First-principles data

* tetragonal U3Si, (101) surface, 9.7 Å thick: PBEsol+SOC E_vac − EF 3.7 eV
* BaCuZn2 [R-3m], (11-20) surface, 8.5 Å thick: r2SCAN+SOC E_vac − EF 2.8 eV
* Zr2AsN, film with its surfaces parallel to the (110) planes, approximately 8 Å thick, {100} in cubic notation, with phosphorus replacing the outermost arsenic: GGA-PBEsol E_vac − EF 3.4 eV
* YAsO [Imm2], (100) surface, 7.8 Å thick: r2SCAN meta-GGA E_vac − EF 3.3 eV
* Fe2Ni5 [C2/c], (100) surface, 10.9 Å thick: HSE12s E_vac − EF 4.0 eV
* Ag3Al4 [R-3m], (11-20) surface, 5.9 Å thick: r2SCAN meta-GGA (remark: doubtful: the cells may differ in a second way, such as a distortion that only some of them made, so their differences needn't come from the stated change) E_vac − EF 4.4 eV
* layered LiMoO2 [R-3m], (10-10) surface, 6.4 Å thick: BEEF-vdW E_vac − EF 4.1 eV
* MnCoCdSi [P4mm], (110) surface, 7.8 Å thick: DFT-LDA E_vac − EF 4.7 eV
* ZrNbNiP [P21/m], (010) surface, 8.9 Å film: r2SCAN meta-GGA E_vac − EF 3.8 eV
* Ti2TaGe [P4/mmm], (110) surface, 7.0 Å thick: HSE12+SOC E_vac − EF 4.6 eV
* MoRu4Al3 [I4/mmm], (100) surface, 4.2 Å thick: r2SCAN meta-GGA E_vac − EF 4.8 eV
* WAs [I41md], (110) surface, 4.7 Å thick: r2SCAN meta-GGA E_vac − EF 4.9 eV